First-principles data

## ordered Ga0.5Al0.5As(11-20) surface (R3m), slab thickness = 10.0 Å
hybrid DFT (HSE06) results
calculated electronic band gap: 1.4 eV

## Ga2AlBAs4 (P3m1)
PBE+D3(BJ) results
calculated gap between the highest occupied and lowest unoccupied levels: 0.000 eV

## CoTa3S6 (P6_322)
RPBE results
remark: doubtful: it includes the strain energy of another functional's geometry
formation energy from the elements: -0.8 eV/atom

## face-centered cubic Co(311) surface, slab thickness = 13.8 Å
DFT-PBEsol results
magnetic moment per atom: 1.7 μ_B/atom